[optB88-vdW//r2SCAN+rVV10] pristine (110) surface of NiAl, reaction Hf(NMe2)4 → Hf(NMe2)3* + NMe2* (Hf(NMe2)4 = tetrakis(dimethylamido)hafnium), 0.92 nm² supercell (remark: not checked against measurements): E(adsorbed products) − E(separated reactants) = -1.56 eV
[PBEsol on r2SCAN geometries] TiSi2 (Fddd, no. 70), Hf diffusing by the vacancy mechanism, replacing titanium, with a titanium-site vacancy as its partner, axes labelled in order of increasing length a, b, c (remark: the same calculation in r2SCAN missed its lab check; an upper bound): extrinsic diffusion activation energy (fixed vacancy concentration) = 3.93 eV